cubic MgRhCuSn (F4̄3m, cubic), (110) slab, 6.7 Å film / PBEsol / surface energy γ: 1.10 J m-2
tetragonal Ta₄NbW₅ (P4/mmm, tetragonal), (110) slab, 9.1 Å film / PET-MAD-S 1.6 (machine-learned potential) / surface energy γ: 2.99 J m-2
rhombohedral Y₄RuIr₂ (R3̄m, rhombohedral), (0001) slab, 15.5 Å film / HSEsol (remark: doubtful: it includes the strain energy of another functional's geometry) / surface energy γ: 0.97 J m-2
alpha-gadolinium sesquisulfide, (001) slab, 7.5 Å film / TM (remark: doubtful: it includes the strain energy of another functional's geometry) / surface energy γ: 0.99 J m-2
tetragonal VHfTaC₃ (I4mm, tetragonal), (100) slab, 7.8 Å film / PET-MAD-S 1.6 (machine-learned potential) / surface energy γ: 3.50 J m-2
α-lithium oxide, (311) slab, 18.0 Å film / HISS (remark: doubtful: it includes the strain energy of another functional's geometry) / surface energy γ: 1.64 J m-2
hexagonal Zr₆AlAs₂ (P6̄2m, hexagonal), (101̄0) slab, 19.0 Å film / r²SCAN / surface energy γ: 1.72 J m-2
Au5Ag4Ge (P4/mmm), (101) surface, 8.6 Å film / HSE06 (remark: doubtful: it includes the strain energy of another functional's geometry) / surface energy γ: 0.88 J m-2